{"formula": "ZrPd4Pt4", "sg": "Cm, #8", "xc": "LDA", "remark": "doubtful: it includes the strain energy of another functional's geometry", "excess enthalpy over a mechanical mixture of I4/mmm ZrPt8 and I4/mmm ZrPd8 [meV per atom]": -20.61}